Nb2Co3Sn (space group P63/mmc) | MACE-MPA-0 (machine-learned potential) (remark: without LO-TO splitting) | highest phonon wavenumber at q = 0 (without LO–TO splitting) 315 1/cm
monoclinic WCoSr₂O₆, neutral cobalt vacancy defect, 40-site supercell, all Δμ = 0 relative to the elemental phases | DFT (PBEsol) (remark: doubtful) | defect formation energy 1.41 eV
antifluorite Mg₂Si, chromium substituting for magnesium, substitution level 1/32 | r2SCAN+rVV10 (remark: doubtful: it includes the strain energy of another functional's geometry) | energy of substitution 1.16 eV
L21 InNi₂U(110), d_slab = 4.5 Å | LDA+SOC (remark: doubtful: the run may have ended in a false, metastable or unconverged electronic or spin state) | E_vac − EF 3.42 eV
Al₃Mn₈Hf (space group P3m1), tin substituting for aluminum (next to 3 Al, 1 Hf and 12 Mn), substitution level 1/9 | PET-OMat-S (machine-learned potential) | energy of substitution 1.08 eV
TiAl2 (space group I41/amd), (001) surface, 18.1 Å film | WC | theoretical Eg 0.00 eV
Gd2OS2 (space group P21/c) | hybrid DFT (HSE06) | maximum local spin moment 6.937 μ_B
Cu₂CaAs₂(100) (space group P4/nmm), d_slab = 6.2 Å | DFT (PBEsol) | surface formation energy 0.86 J m⁻²
VCl₃ (space group R3̄), nanosheet, 1 monolayer | DFT (r2SCAN) | net magnetization 0.50 Bohr magnetons per atom
Cu₅ScY₄(101) (space group P4/mmm), d_slab = 13.3 Å | DFT (r2SCAN) | E_vac − EF 3.41 eV
zircon-type CrPrO₄ | DFT (r2SCAN) | near-Fermi-level density of states (DOS, window half-width ≈ 0.4 eV) 0.615 states/eV per atom | spin polarization ratio near the Fermi energy 100 % | maximum local spin moment 1.838 μ_B
Pb₇S₃Se₃Te (space group P1), neutral tellurium self-interstitial, 28-site supercell, all Δμ = 0 relative to the elemental phases | MACE-MPA-0 (machine-learned potential) | defect formation energy 1.73 eV
In₃Zr(100) (space group I4/mmm), d_slab = 4.2 Å | r2SCAN+SOC | surface formation energy 1.17 J m⁻²
BiZnSrH(112̄0) (space group P3m1), d_slab = 6.7 Å | PET-OMat-S (machine-learned potential) | surface formation energy 0.43 J m⁻²
Ga₂InAs₃(100) (space group C2), d_slab = 18.4 Å | r2SCAN+D3(BJ)-ATM | surface formation energy 0.76 J m⁻²
ordered Cd₀.₅Zn₀.₅O (space group Cmmm), neutral oxygen vacancy defect (next to 2 Cd and 2 Zn), simulation box of 32 atoms | hybrid DFT (HSE06) | theoretical widest band gap in the vicinity of the Fermi level 1.949 eV | theoretical gap between the highest occupied and lowest unoccupied levels 1.949 eV
Cu₃Ni₄Ti (space group I4/mmm) | hybrid DFT (HSE06) (remark: doubtful: it includes the strain energy of another functional's geometry) | formation energy from the elements -0.09 eV atom⁻¹
AgCuHgSiS4 (space group I-4) | DFT (PBEsol) | directionally averaged hole effective mass (harmonic mean) 0.289 m0 | G_VRH 23.20 GPa | isotropic Young's modulus in the Voigt–Reuss–Hill (VRH) scheme 63.23 GPa | single-crystal elastic constant C11 99.09 GPa | single-crystal elastic constant C12 68.85 GPa
TiYNO₂ (space group I2₁2₁2₁) | evGW@r2SCAN | theoretical widest band gap in the vicinity of the Fermi level 2.548 eV | theoretical gap between the highest occupied and lowest unoccupied levels 2.548 eV
HfFeB4 (space group Cmmm), S substituting for B (site 2 of 3), 1 in 16 | r2SCAN+SOC | near-Fermi-level density of states (DOS, window half-width ≈ 0.4 eV) 0.350 states/eV per atom
AlB2-type ZrB₂ (space group P6/mmm), vanadium substituting for zirconium, substitution level 1/8 | DFT (r2SCAN) | a 3.144 Å | unit-cell parameter c 3.505 Å | avg. dopant–NN distance (12 neighbors) 2.484 Å | volumetric strain based on volume per atom -2.742 %
Cu₂Co₅(100) (space group Immm), d_slab = 4.9 Å | DFT (r2SCAN) | near-Fermi-level density of states (DOS, window half-width ≈ 0.2 eV) 0.727 states/eV per atom | maximum local spin moment 2.072 μ_B
RbTl2InBr4 (space group P2/m) | DFT (r2SCAN) | a 8.241 Å | lattice constant b 4.760 Å | unit-cell parameter c 8.241 Å
InGaAl10Sb2As10 (space group Fmm2) | DFT (r2SCAN) | theoretical Eg 1.17 eV
Zn₂Ta₃N (space group P4₁32) | DFT (r2SCAN) | a 6.951 Å
KO3I (space group P21/m), (010) surface, 9.6 Å film | hybrid DFT (HSE06) | theoretical Eg 4.58 eV [experiment: bulk KO3I (P1): optical gap = 4.02 eV (single crystal, 298 K, optical absorption edge)]
FeTaTi₂ (space group P4/mmm) | HSE12s | near-Fermi-level density of states (DOS, window half-width ≈ 0.4 eV) 0.597 states/eV per atom
Pt₂Co(100) (space group I4/mmm), d_slab = 5.4 Å | r2SCAN+rVV10 | near-Fermi-level density of states (DOS, window half-width ≈ 0.2 eV) 0.689 states/eV per atom | spin polarization ratio near the Fermi energy -20.11 % | maximum local spin moment 2.306 μ_B
VZrSe₄(100) (space group P2₁), d_slab = 11.1 Å | hybrid DFT (HSE06) (remark: doubtful: the cells may differ in a second way, such as a distortion that only some of them made, so their differences needn't come from the stated change) | E_vac − EF 5.80 eV
Rh₃Mg₂Ge₂ (space group R3̄m) | DFT (r2SCAN) | near-Fermi-level density of states (DOS, window half-width ≈ 0.2 eV) 0.444 states/eV per atom
Zn₂Pd₅Si (space group Pbam), indium substituting for zinc, substitution level 1/8 | hybrid DFT (HSE06) (remark: doubtful: it includes the strain energy of another functional's geometry) | energy of substitution 0.18 eV
L12 GaFe₃ | PBEsol+DMFT | theoretical Eg 0.00 eV